Calculated properties

Crystal, System, Theory, Remark, Result
Si vacancy near the heterointerface of Si0.5Ge0.5 coherently grown on Si(001), "4.8 Å into Si from interface 1, 4-fold Si-coordinated site", TASK, one site in one model; the same calculation in HSE06 missed its lab check, (0/-1) charge transition level above the VBM of Si0.5Ge0.5 0.11 eV; (-1/-2) charge transition level above the VBM of Si0.5Ge0.5 0.18 eV
O_i near the SiO2/Si-strained Si0.5Ge0.5(001) interface, "distance from interface 2 0.9 Å into Si0.5Ge0.5, charge 0 structure bonded to 1 Ge + 1 Si, charge -2 structure bonded to 2 Si", HSE06, one site in one model; one charge is only metastable; its rebonding leaves an atom further out short of a bond; its depth differs with its charge; this method missed its lab check, "(0/-1) charge transition level above the VBM of Si0.5Ge0.5 1.61 eV; EC − Et (0/-1, Si0.5Ge0.5) -0.88 eV; (0/-1) charge transition level above the VBM of amorphous SiO2 6.29 eV; trap level (0/-1) below EC of a-SiO2 1.18 eV; (0/-2) charge transition level above the VBM of Si0.5Ge0.5 1.23 eV; EC − Et (0/-2, Si0.5Ge0.5) -0.49 eV"